Calculated properties

1. C9H14ClN3O3 (No. 4): r2SCAN+rVV10 conduction-band density-of-states effective mass 13 m0, effective conduction band density of states (300 K) 1.2e+21 per cm³, spacing of the two lowest CBs 0.00 eV, mh* 8.8 m0, mh* (DOS) 11 m0, effective DOS Nv (T = 300 K) 9.5e+20 per cm³
2. NpAsTe (No. 11): r2SCAN+rVV10 DOS-weighted average of E − EF over occupied As 4p states -2.82 eV, Te 5s orbital occupancy per atom 1.6, DOS-weighted average of E − EF over occupied Te 5s states -10.92 eV, Te 5p orbital occupancy per atom 4.2, DOS-weighted average of E − EF over occupied Te 5p states -2.59 eV